First-principles data

Task: estimate the r2SCAN+rVV10 result for a surface O atom (bonded to Si, and to N of the adsorbate; 0.1 Å below the adsorbate-free surface's top heavy atom) beside reacted NH (turned into NH2 (with H from the slab, on O)) on α-cristobalite SiO2(101) slab with single (Q3) silanols at a coverage of 4.9 nm⁻² (0.61 nm⁻² coverage) (remark: other products may be lower).
Answer: O–Si bond length 1.64 Å and d(O–N_ads) 1.44 Å